Pt<sub>2</sub>SbTe<sub>3</sub> in P-3m1, #164 was studied in r2SCAN+rVV10, where its unscreened Drude plasma energy equals 4.76 eV, its lowest of the three principal unscreened plasma energies equals 3.89 eV, its lowest plasmon energy equals 18.84 eV, its plasmonic quality factor −ε<sub>1</sub>/ε<sub>2</sub> at 633 nm equals 0.08, its solar absorptance α<sub>s</sub> (opaque) equals 36 % and its visible light transmittance of a 10 nm film equals 18 %.
HgPd<sub>6</sub>Th in P4/mmm, #123 was studied in r2SCAN, where its unscreened Drude plasma energy equals 3.95 eV, its lowest of the three principal unscreened plasma energies equals 3.21 eV, its lowest plasmon energy equals 10.42 eV, its solar absorptance α<sub>s</sub> (opaque) equals 47 %, its visible light transmittance of a 10 nm film equals 20 % and its hyperbolic spectral bandwidth Δ(ħω) equals 0.00 eV.
Sn<sub>3</sub>SbAs<sub>2</sub> in Fmm2, #42 was studied in r2SCAN+rVV10, where its unscreened Drude plasma energy equals 6.52 eV, its lowest of the three principal unscreened plasma energies equals 2.77 eV, its lowest plasmon energy equals 15.38 eV, its solar absorptance α<sub>s</sub> (opaque) equals 35 %, its visible light transmittance of a 10 nm film equals 13 % and its hyperbolic spectral bandwidth Δ(ħω) equals 0.44 eV.
Within r2SCAN, Sc3AgAu2 in P4/mmm is found to have an unscreened Drude plasma energy of 5.38 eV, a lowest of the three principal unscreened plasma energies of 4.94 eV, a lowest plasmon energy of 11.68 eV, a plasmonic quality factor −ε<sub>1</sub>/ε<sub>2</sub> at 633 nm of 0.53, a solar absorptance α<sub>s</sub> (opaque) of 41 % and a visible light transmittance of a 10 nm film of 59 %.